Computed values

- Cr5Se6S2 in C2/m, monoclinic, (100) surface plane: r2SCAN surface energy 0.58 J/m2
- Cu5Sn in C2/m, monoclinic, (310) surface plane: r2SCAN work function 4.67 eV